Simulation summary

1. Au₃InGa₂O₆ (P6₃/mcm), temperature: 300, grain: 50: Boltzmann equation in PET-MAD, on a structure that the potential relaxed and DFT didn't average lattice thermal conductivity at room temperature for a grain size of 50 nm (BTE, machine-learning potential) 5.91 W/m-K
2. YVB₂O₆ (R3̄), temperature: 300, grain: 50: Boltzmann equation in PET-OMat, on a structure that the potential relaxed and DFT didn't average lattice thermal conductivity at room temperature for a grain size of 50 nm (BTE, machine-learning potential) 4.94 W/m-K
3. LuScPt₂Sb₂ (I4̄2d), temperature: 300, grain: 50: Boltzmann equation in PET-MAD, on a structure that the potential relaxed and DFT didn't average lattice thermal conductivity at room temperature for a grain size of 50 nm (BTE, machine-learning potential) 2.83 W/m-K
4. GaGeTe (R-3m), temperature: 300, grain: 50: Boltzmann equation in PET-MAD, on a structure that the potential relaxed and DFT didn't average lattice thermal conductivity at room temperature for a grain size of 50 nm (BTE, machine-learning potential) 4.85 W/m-K
5. SrBi₂O₆ (P3̄1m), temperature: 300, grain: 50: Boltzmann equation in PET-MAD, on a structure that the potential relaxed and DFT didn't average lattice thermal conductivity at room temperature for a grain size of 50 nm (BTE, machine-learning potential) 3.30 W/m-K
6. AgMnO2 (C2/m), temperature: 300, grain: 50: Boltzmann equation in PET-OMat, on a structure that the potential relaxed and DFT didn't average lattice thermal conductivity at room temperature for a grain size of 50 nm (BTE, machine-learning potential) 10.04 W/m-K
7. CdMnSnO₄ (P4₁22), temperature: 300, grain: 50: Boltzmann equation in PET-OMat, on a structure that the potential relaxed and DFT didn't average lattice thermal conductivity at room temperature for a grain size of 50 nm (BTE, machine-learning potential) 2.62 W/m-K
8. Ru₃IrSb₆As₃Te₃ (R3), temperature: 300, grain: 50: Boltzmann equation in PET-MAD, on a structure that the potential relaxed and DFT didn't average lattice thermal conductivity at room temperature for a grain size of 50 nm (BTE, machine-learning potential) 2.98 W/m-K
9. CuPtO₂ (Pmna), temperature: 300, grain: 50: Boltzmann equation in PET-OMat, on a structure that the potential relaxed and DFT didn't average lattice thermal conductivity at room temperature for a grain size of 50 nm (BTE, machine-learning potential) 9.94 W/m-K
10. HfW₆O₁₄ (P3), temperature: 300, grain: 50: Boltzmann equation in PET-MAD, on a structure that the potential relaxed and DFT didn't average lattice thermal conductivity at room temperature for a grain size of 50 nm (BTE, machine-learning potential) 5.37 W/m-K
11. Pt₂ZrO₄ (I4₁/a), temperature: 300, grain: 50: Boltzmann equation in PET-MAD, on a structure that the potential relaxed and DFT didn't average lattice thermal conductivity at room temperature for a grain size of 50 nm (BTE, machine-learning potential) 6.60 W/m-K
12. lanthanum bismuthide (Fm3̄m), temperature: 300, grain: 50: Boltzmann equation in PET-MAD, on a structure that the potential relaxed and DFT didn't average lattice thermal conductivity at room temperature for a grain size of 50 nm (BTE, machine-learning potential) 4.25 W/m-K
13. AgFeO2 (R-3m), temperature: 300, grain: 50: Boltzmann equation in PET-OMat, on a structure that the potential relaxed and DFT didn't average lattice thermal conductivity at room temperature for a grain size of 50 nm (BTE, machine-learning potential) 9.94 W/m-K
14. LiScMg₂Sn₂ (P4̄m2), temperature: 300, grain: 50: Boltzmann equation in PET-MAD, on a structure that the potential relaxed and DFT didn't average lattice thermal conductivity at room temperature for a grain size of 50 nm (BTE, machine-learning potential) 2.56 W/m-K
15. HgAs₂O₆ (P3̄1m), temperature: 300, grain: 50: Boltzmann equation in PET-MAD, on a structure that the potential relaxed and DFT didn't average lattice thermal conductivity at room temperature for a grain size of 50 nm (BTE, machine-learning potential) 6.06 W/m-K
16. HfNb₃O₆ (R3̄), temperature: 300, grain: 50: Boltzmann equation in PET-MAD, on a structure that the potential relaxed and DFT didn't average lattice thermal conductivity at room temperature for a grain size of 50 nm (BTE, machine-learning potential) 3.17 W/m-K
17. NaVSi₂O₆ (C2/c), temperature: 300, grain: 50: Boltzmann equation in PET-OMat, on a structure that the potential relaxed and DFT didn't average lattice thermal conductivity at room temperature for a grain size of 50 nm (BTE, machine-learning potential) 4.14 W/m-K
18. SrBeAsH (P4/nmm), temperature: 300, grain: 50: Boltzmann equation in PET-MAD, on a structure that the potential relaxed and DFT didn't average lattice thermal conductivity at room temperature for a grain size of 50 nm (BTE, machine-learning potential) 7.30 W/m-K
19. UVB2O6 (R-3), temperature: 300, grain: 50: Boltzmann equation in PET-OMat, on a structure that the potential relaxed and DFT didn't average lattice thermal conductivity at room temperature for a grain size of 50 nm (BTE, machine-learning potential) 3.90 W/m-K
20. HgGa₂SiAs₄ (I4̄2m), temperature: 300, grain: 50: Boltzmann equation in PET-MAD, on a structure that the potential relaxed and DFT didn't average lattice thermal conductivity at room temperature for a grain size of 50 nm (BTE, machine-learning potential) 3.36 W/m-K
21. Pt₃TiO₈ (Pmc2₁), temperature: 300, grain: 50: Boltzmann equation in PET-MAD, on a structure that the potential relaxed and DFT didn't average lattice thermal conductivity at room temperature for a grain size of 50 nm (BTE, machine-learning potential) 8.40 W/m-K
22. manganese(II) oxide (F4̄3m), temperature: 300, grain: 50: Boltzmann equation in PET-OMat, on a structure that the potential relaxed and DFT didn't average lattice thermal conductivity at room temperature for a grain size of 50 nm (BTE, machine-learning potential) 15.79 W/m-K
23. IrVB₂O₆ (R3̄), temperature: 300, grain: 50: Boltzmann equation in PET-OMat, on a structure that the potential relaxed and DFT didn't average lattice thermal conductivity at room temperature for a grain size of 50 nm (BTE, machine-learning potential) 12.16 W/m-K
24. YIn₄GaN₆ (R3m), temperature: 300, grain: 50: Boltzmann equation in PET-MAD, on a structure that the potential relaxed and DFT didn't average lattice thermal conductivity at room temperature for a grain size of 50 nm (BTE, machine-learning potential) 6.93 W/m-K